DFT results

Crystal, Case, Functional, Remark, Result, expt.
substitutional Ge on the Si site at the ScSi(010)/Si(001) interface, incorporated dose: 1.69x10^14 at/cm2, r2SCAN, an idealized interface; this method failed its lab check, energy difference ΔE (Si site in the bulk-like region of ScSi minus main interfacial site) 0.08 eV, -
Rh(001) on a diamond-structured C(001) substrate, -, r2SCAN+rVV10, this method failed its lab check, interface separation energy 4.24 J/m^2; work of adhesion (capped at twice the metal surface energy) 4.24 J/m^2; equilibrium contact angle 68 deg, "Rh on C (graphite): work of adhesion = 3.185 J/m² (2273 K, liquid metal, carbon-free melt, non-equilibrium contact)"
Pm-3m NdB6(111) on Pm-3m BaNbO3(111), -, r2SCAN+rVV10, -, work of separation per unit area 2.98 J/m^2; shortest distance across the interface 2.42 Å; work function difference (NdB6 minus BaNbO3) 0.04 eV, -
F-43m ZnSe(110) on P-4m2 AlInAs2(100) [zincblende (110)], -, r2SCAN+rVV10 with HSE06 band edges, not checked against measurements, valence band offset E_v(ZnSe) − E_v(AlInAs2) -0.89 eV; conduction band offset E_c(ZnSe) − E_c(AlInAs2) 0.05 eV, -
Pt(111) on Sr-ended SrZrO3(010) (orthorhombic perovskite structure), -, r2SCAN+rVV10, -, equilibrium interfacial distance d_0 2.40 Å, -
V2AlC(0001) on a KPrTe2(10-14) substrate, -, r2SCAN+rVV10, this method failed a lab check: work of separation, work of separation per unit area 1.79 J/m^2, -
Pt_Ni at the NiSi(001)/Si(001) interface, incorporated dose: 1.12x10^14 at/cm2, r2SCAN, an idealized interface; this method failed its lab check, Schottky barrier height change for electrons relative to the clean interface -0.01 eV, -
Ti3Ga on AlGaN2(000-1), -, r2SCAN with HSE06 band edges, this method failed its lab check, barrier height Φ_Bn 1.19 eV; barrier height Φ_Bp 2.99 eV, -
ZrAs/GaN(0001) metal-semiconductor junction, -, r2SCAN, -, specific interfacial energy 0.22 J/m^2, -
Dy/4H-SiC(0001) metal-semiconductor junction, -, r2SCAN, -, specific interfacial energy 0.86 J/m^2, -
Hf3Mg/a-HfO2 gate stack, -, r2SCAN, a learned potential made the glass, work function Φ of the detached electrode 3.445 eV; unrelaxed work of separation 2.722 J/m^2, -
Dy(10-10) on a TlAlF4(001) substrate, -, r2SCAN+rVV10, this method failed a lab check: work of separation, work of separation per unit area 1.59 J/m^2, -
Si(001)/NiSi(001) heterointerface with In atoms occupying Si sites, incorporated dose: 1.12x10^14 at/cm2, r2SCAN, an idealized interface; this method failed its lab check, Φ_Bn 0.63 eV; p-type Schottky barrier height 0.15 eV, -
antimonene monolayer in contact with CoSi2(111), -, r2SCAN+rVV10 with HSE06 band edges, "this method failed a lab check: a barrier's change between two contacts, against spectra", barrier height Φ_Bn 1.052 eV; barrier height Φ_Bp 0.418 eV, -
C2/m Zn2V2O7(110) on P-3m1 BaMg2Sb2(0001), -, r2SCAN+rVV10 with HSE06 band edges, -, valence band offset E_v(Zn2V2O7) − E_v(BaMg2Sb2) -3.27 eV; conduction band offset E_c(Zn2V2O7) − E_c(BaMg2Sb2) -0.99 eV, -
AlNb/a-SiO2 gate stack, -, r2SCAN with HSE06 band edges, a learned potential made the glass; doubtful, barrier height Φ_Bp 5.241 eV, -
hexagonal GaN(11-20) on a CdCN2(01-12) substrate, -, r2SCAN+rVV10, -, work of separation per unit area 0.80 J/m^2; shortest distance across the interface 2.01 Å; dipole-induced potential shift at the interface 0.65 eV, -
ZnGa2O4(100) on a Pd(100) substrate, -, r2SCAN+rVV10, this method missed its lab check, film electronic permittivity (out-of-plane) 3.89, -
Bi2O2Se(103)/SrTiO3(110) junction, -, r2SCAN+rVV10 with HSE06 band edges, -, valence band offset E_v(Bi2O2Se) − E_v(SrTiO3) 1.68 eV, -
WSe2 monolayer in contact with Cr(100), -, r2SCAN+rVV10 with HSE06 band edges, "this method failed a lab check: a barrier's change between two contacts, against spectra", barrier height Φ_Bn 0.662 eV; barrier height Φ_Bp 1.087 eV, -
PtS2 monolayer in contact with MoSi2(110), -, r2SCAN+rVV10, -, unrelaxed work of separation W_sep 1.249 J/m^2; monolayer–substrate separation 2.405 Å; work function Φ of the contact 4.168 eV; shift of the vacuum level caused by the 2D overlayer 1.070 eV, -
AlP(110)/AlAs(110) junction, -, r2SCAN+rVV10 with HSE06 band edges, -, valence band offset E_v(AlP) − E_v(AlAs) -0.74 eV, -
BaTe3(001)/NdS2(100) junction, -, r2SCAN+rVV10 with HSE06 band edges, 4f levels left out, valence band offset E_v(BaTe3) − E_v(NdS2) -0.57 eV; conduction band offset E_c(BaTe3) − E_c(NdS2) -0.20 eV, -
a-Ti0.9Si0.1O2/GaN gate stack, -, r2SCAN with hybrid band edges, a learned potential made the glass; this method failed a lab check: barrier for electrons, conduction band offset E_c(Ti0.9Si0.1O2) − E_c(GaN) 0.773 eV, -
LaYO3(100) on a BaMoO4(001) substrate, -, r2SCAN+rVV10, -, work of separation per unit area 0.92 J/m^2; shortest distance across the interface 2.43 Å; dipole-induced potential shift at the interface 0.04 eV, -
AlInP2(100) [zincblende (110)] on a CsCuO(110) substrate, -, r2SCAN+rVV10, -, work of separation per unit area 0.58 J/m^2; shortest distance across the interface 1.78 Å; dipole-induced potential shift at the interface 2.69 eV, -
Ca3BiN(100)/SiO2(001) [I-42d] junction, -, r2SCAN+rVV10 with HSE06 band edges, -, valence band offset E_v(Ca3BiN) − E_v(SiO2) 5.94 eV; conduction band offset E_c(Ca3BiN) − E_c(SiO2) -1.17 eV, -
PtSi(101) on a WP2(021) substrate, -, r2SCAN+rVV10, -, work of separation per unit area 1.92 J/m^2; shortest distance across the interface 2.28 Å; work function difference (PtSi minus WP2) -0.35 eV, -
SrHfO3(010) on a SrRuO3(010) substrate, -, r2SCAN+rVV10, this method missed its lab check, film electronic permittivity (out-of-plane) 4.09, -
crystalline Mo3Ta on amorphous ZrO2 with 7 O/nm² between them, -, r2SCAN, a learned potential made the glass, work function Φ of the detached electrode 4.643 eV; unrelaxed work of separation 3.167 J/m^2, -
LiZn(100) on a Na2HgO2(001) substrate, -, r2SCAN+rVV10, -, shortest distance across the interface 1.76 Å; dipole-induced potential shift at the interface 1.49 eV, -
P-6m2 TaN(10-11) on P-3m1 CaMg2Sb2(0001), -, r2SCAN+rVV10, -, shortest distance across the interface 2.33 Å; dipole-induced potential shift at the interface 1.53 eV, -